Simulation summary

Formula, Space group, System, Functional, Remark, Result
chalcopyrite zinc tin arsenide, -, conduction electrons, HSE06 + spin-orbit coupling, -, max. power factor/τ (T = 300 K) 1.6 ×10¹⁰ W/(m K² s); max. power factor/τ (T = 600 K) 12 ×10¹⁰ W/(m K² s); max. power factor/τ (T = 900 K) 33 ×10¹⁰ W/(m K² s)
RbGa3, I-4m2, -, r²SCAN, signs depend on the cell's orientation, d15 4.8 pC/N; d31 -0.2 pC/N
BaCo₂(PO₄)₂·H₂O, C2, -, r²SCAN+U, -, dNN(H–O) 0.97 Å; dNN(P–O) 1.53 Å; dNN(Co–O) 2.03 Å; dNN(Ba–O) 2.76 Å
AuP, Imma, -, r²SCAN + spin-orbit coupling, "The undoped crystal's own electrons and holes change the coefficient by 10 μV/K or more up to 10¹⁸ per cm³ at 600 K and up to 10¹⁹ at 900 K, and the second set's often at heavier doping and lower temperature too. Those values hang on the gap, and on giving electrons and holes the same relaxation time. r2SCAN usually makes a gap too narrow. HSE06 gives these bands a gap of 1.19 eV", intrinsic carrier concentration at 600 K 4.7e+16 cm⁻³; intrinsic carrier concentration at 900 K 1.1e+18 cm⁻³
Se₂S, C2, free holes, r²SCAN + spin-orbit coupling, -, Seebeck coefficient α for a doping density of 1e+18/cm³ at 600 K 686 μV/K; Seebeck coefficient α for a doping density of 1e+19/cm³ at 600 K 488 μV/K; Seebeck coefficient α for a doping density of 1e+20/cm³ at 600 K 292 μV/K; Seebeck coefficient α for a doping density of 1e+21/cm³ at 600 K 109 μV/K
WNiP2, P63/mmc, -, PBEsol + spin-orbit coupling, -, phonon energy ħω below which 50% of the resistivity ρ(77 K) arises 13 meV
Hf₃GeO₈, I-42m, -, r²SCAN, -, hole effective mass in the Fröhlich model 2.2 m₀; me* (Fröhlich model) 1.4 m₀
RbCdAuS2, Pcca, holes, HSE06 + spin-orbit coupling, -, Seebeck coefficient α for a doping density of 1e+18/cm³ at 300 K 493 μV/K; Seebeck coefficient α for a doping density of 1e+19/cm³ at 300 K 298 μV/K; Seebeck coefficient α for a doping density of 1e+20/cm³ at 300 K 125 μV/K; Seebeck coefficient α for a doping density of 1e+21/cm³ at 300 K 41 μV/K
CsMnF₄, P4/n, at 300 kelvin, r²SCAN+U, -, a-axis lattice thermal conductivity of a single 100 nm grain 1.1 W/m·K; phonon thermal conductivity in the b direction inside one 100 nm grain 1.1 W/m·K; lattice thermal conductivity along the c axis within a single 100 nm grain 0.54 W/m·K
Be₂TeSe, I-42d, -, r²SCAN, -, ∂Pa/∂T at constant strain at 300 K 1.6 MPa/K; thermal pressure coefficient along the b axis at 300 K 1.6 MPa/K; thermal pressure slope ∂Pth/∂T along c at 300 K 1.7 MPa/K
BaCrTeO₆, C2, -, r²SCAN and HSE06, -, "maximum thickness-shear electromechanical coupling coefficient k² 11.1 %; maximum e31,f of a clamped film 0.89 C/m²; (e31,f²/ε)_max 6.1 GPa"
Y₃MgAlS₇, P6₃, -, r²SCAN, -, highest linear electro-optical (Pockels) coefficient 1.80 pm/V; largest EO figure of merit n³r 26.7 pm/V; largest n³r divided by the dielectric constant along the field 1.83 pm/V
Pb6Se5, C2/m, -, HSE06 + spin-orbit coupling, -, smallest eigenvalue of the σ/τ tensor at zero doping and 300 K 33 ×10¹⁸ per Ω m s; smallest eigenvalue of the σ/τ tensor at zero doping and 600 K 39 ×10¹⁸ per Ω m s; smallest eigenvalue of the σ/τ tensor at zero doping and 900 K 45 ×10¹⁸ per Ω m s
SrAu₂SnS₄, I222, -, r²SCAN+rVV10 and r²SCAN, -, C11 76.0 GPa; C12 17.7 GPa; C13 32.6 GPa; C22 56.5 GPa; C23 21.8 GPa; C33 36.1 GPa
Ba₃AgUS₆, R-3c, -, r²SCAN+rVV10, -, √⟨u_c²⟩ of S at 298 K 0.125 Å; √⟨u_⊥c²⟩ of S at 298 K 0.121 Å
Y₃ZrRh₄, P4/mmm, -, r²SCAN, -, Drude plasma frequency in the a direction 3.6 eV; plasma energy along the c axis 5.0 eV